Calculated properties

Formula & System & Functional & Remark & Result \\
\hline
Me-amd adlayer on Ru(10-15) & 1.35 nm² cell, Me-amd: N,N'-dimethylacetamidinate & rev-vdW-DF2 & at best metastable in rev-vdW-DF2; a forced packing, past saturation & work function (5.9 per nm²) 3.18 eV; mean Bader charge per adsorbate (5.9 per nm²) -0.41 e \\
(110) surface of molybdenum covered with adsorbed ethylbenzene & 1.12 nm² cell, PhEt: ethylbenzene & rev-vdW-DF2 & - & work function (0.9 per nm²) 4.02 eV; mean Bader charge per adsorbate (0.9 per nm²) -0.95 e; work function (1.8 per nm²) 3.66 eV; mean Bader charge per adsorbate (1.8 per nm²) -1.06 e; work function (2.7 per nm²) 3.27 eV; mean Bader charge per adsorbate (2.7 per nm²) -1.16 e \\
layer of atomically adsorbed phosphorus on the (010) face of NiSi terminated by Ni and Si (indexed with b < a < c) & lateral cell area: 1.16 nm² & rev-vdW-DF2 & at best metastable in rev-vdW-DF2 & work function (15.6 per nm²) 4.92 eV; mean Bader charge per adsorbate (15.6 per nm²) -0.21 e \\
H/Rh(111) with 4.0 H atoms nm⁻² adsorbed on the originally clean surface & A = 0.75 nm² per surface cell & rev-vdW-DF2//r2SCAN+rVV10 & r2SCAN+rVV10 missed its lab check on level shifts; r2SCAN+rVV10's magnetism here may be an artefact & work function 5.48 eV; change in work function from the unmodified surface 0.03 eV \\
CH3O/Ir(211) & lateral cell area: 1.09 nm² & rev-vdW-DF2 & the surface itself rearranges; a forced packing, past saturation & work function (13.7 per nm²) 3.97 eV; mean Bader charge per adsorbate (13.7 per nm²) -0.40 e \\
H/Cu(110) with 5.6 H atoms nm⁻² adsorbed on the originally clean surface & A = 0.72 nm² per surface cell & r2SCAN+rVV10 & this method missed its lab check on level shifts & work function 4.69 eV; change in work function from the unmodified surface 0.15 eV \\
an adlayer of acac on Si-terminated CoSi2(111) & 1.49 nm² cell, acac: acetylacetonate & rev-vdW-DF2 & the surface itself rearranges; a forced packing, past saturation & work function (6.1 per nm²) 4.20 eV; mean Bader charge per adsorbate (6.1 per nm²) -0.90 e \\
Co(0001) surface with a full monolayer of hydrogen adsorbed at fcc sites & slab cell with a surface area of 0.84 nm² & r2SCAN+rVV10 & - & work function 4.83 eV \\